With mBEEF, we obtain for BaSrLaTaO6 (Cm, no. 8) (remark: doubtful) an electron effective mass of 0.98 m0.
With OFR2, we obtain for Ba3PbTa2O9 (P-3m1) an electron effective mass of 1.42 m0.
With DFT-PBEsol, we obtain for RbCdCl3 (P63/mmc, no. 194) an electron effective mass of 0.39 m0.
Calculations on LuNbS4 (I41/a, no. 88) with TM yield an electron effective mass of 0.89 m0.
Calculations on Rb2NaAgTiTe4 (C222, no. 21) with DFT (LDA) yield an electron effective mass of 0.97 m0.
With DFT-PBEsol, we obtain for Li3YSc2S3Te3 (P31m, no. 157) an electron effective mass of 1.35 m0.
Calculations on MgSn2ZnSe4 (P-42m, no. 111) with HSEsol yield an electron effective mass of 0.28 m0.
With DFT (r2SCAN), we obtain for Ba2MgF6 (I4/mmm, no. 139) an electron effective mass of 0.66 m0.